Computed values

According to r2SCAN, a neutral Zn vacancy defect (v_Zn) (site 4 of 5) in Cd5S8Se2Zn5 (Cm, No. 8) (40-atom cell) has an average outward movement of the atoms coordinating the defect site of -0.073 Å and a largest displacement magnitude among host-lattice atoms of 0.236 Å.
According to r2SCAN, CsI2KO6 (Pm, No. 6) has a Debye temperature from elastic wave velocities of 216.3 K.
According to HSE06, the (010) ordered PbSe0.5Te0.5 surface (C2/m, No. 12) (17.8 Å film) has an ionization potential of 5.0 eV.
At the PBEsol level, the (100) NbPt surface (Pmma, No. 51) (11.5 Å film) shows a surface energy γ of 2.4 J/m2.
According to PBEsol, Ga substituting for Sn (site 1 of 3) in Sn3Ge13 (Cm) (1 in 6) has a substitution energy of -0.1 eV.
At the r2SCAN level, the (001) Co4Ni surface (Immm, No. 71) (18.3 Å film) shows a density of states within about 0.2 eV of the Fermi energy of 0.906 states/eV per atom, an electron spin polarization in an energy window around E_F of -69.64 % and a largest on-site spin moment of 1.964 Bohr magnetons.
According to HSE06, the (111) surface of Ni6BSn2 (Fm-3m) (17.4 Å film) has an electron work function of 4.9 eV.
At the r2SCAN level, the (0001) Al2ScSi2 surface (P-3m1, No. 164) (18.5 Å film) shows a calculated energy band gap of 0.0 eV.
At the r2SCAN level, MgYGe (I4/mmm) shows a density of states within about 0.2 eV of the Fermi energy of 0.319 states/eV per atom.
At the vdW-DF2 level, CsRbCd2SbAs (P1) (remark: doubtful: it includes the strain energy of another functional's geometry) shows a formation energy per atom of -0.4 eV per atom.
At the HSE06+D3 level, a sheet of ScOCl (Pmmn) (1 layer) shows an average nearest-neighbor distance of 2.219 Å, a thickness t measured between outermost atomic centres of 5.516 Å, a lattice parameter a of 3.461 Å and a cell length b of 3.951 Å.
At the HSE06 level, a neutral interstitial H atom (H_i) in Al3GaLa2Pd4 (C222, No. 21) (30-atom cell, from the pure elements) (remark: doubtful: it includes the strain energy of another functional's geometry) shows an E_f of -0.1 eV.
At the HISS level, CuEuGa2Zn (I212121, No. 24) shows a density of states within about 0.4 eV of the Fermi energy of 0.354 states/eV per atom, an electron spin polarization in an energy window around E_F of -1.93 % and a largest on-site spin moment of 6.960 Bohr magnetons.
According to HSE06, the (100) ordered Si0.5Ge0.25Sn0.25 surface (P2/m, No. 10) (20.0 Å film, hydrogen-capped) has a calculated E_g^dir of 0.614 eV.
According to PBEsol, a neutral Ga-on-La antisite in La2GaAl7 (P-4m2) (30-atom cell) has a density of states within about 0.4 eV of the Fermi energy of 0.462 states/eV per atom.
According to r²SCAN+D3(BJ)-ATM, a neutral P vacancy defect (v_P) (site 5 of 7) in Al3In4P7 (R3m, No. 160) (42-atom cell) (remark: doubtful: the moment doesn't fit the electron count, so bands are partly filled on this k-mesh) has a total magnetization of the cell of 0.625 Bohr magnetons and a largest on-site spin moment of 0.041 Bohr magnetons.
At the r2SCAN level, ordered Ga0.2Al0.8N (Immm, No. 71) shows an average electron effective mass of 0.55 m₀.
According to r2SCAN, the (001) AgAl3 surface (P4/nmm, No. 129) (15.8 Å film) has a density of states within about 0.2 eV of the Fermi energy of 0.346 states/eV per atom.
According to vdW-DF-cx, Co3Mg4RhSi2 (Amm2, No. 38) (remark: doubtful: it includes the strain energy of another functional's geometry) has an energy of mixing ΔE_mix (reference states: Mg2Co2Si and Mg2Rh2Si, both in space group P4/mbm) of 6.671 meV per atom.
At the LDA level, a Sn-for-Al substitution (Sn_Al) (3-fold site) in Al3C3Y (P63/mmc, No. 194) (1 in 18) (remark: doubtful: it includes the strain energy of another functional's geometry) shows a substitution energy of 2.6 eV.
According to r2SCAN, Ca2RhZn3 (R-3m, No. 166) has a density of states within about 0.4 eV of the Fermi energy of 0.565 states/eV per atom.
According to r²SCAN+D3(BJ)-ATM, C substituting for N (next to 6 Y) in YScN2 (P-3m1) (1 in 24) has a substitution energy of 4.3 eV.
According to HSE06, a neutral C vacancy defect (v_C) in a sheet of CoC4N2H4Cl2 (26-atom cell) (remark: doubtful) has an EA of 4.1 eV.
At the r2SCAN level, the (10-10) Cu4GaPd7 surface (P-3m1, No. 164) (11.0 Å film) shows an average nearest-neighbor distance of 2.497 Å, a separation of the film's two opposite outermost atomic planes of 9.626 Å and a separation of the closest pair of atoms of 2.441 Å.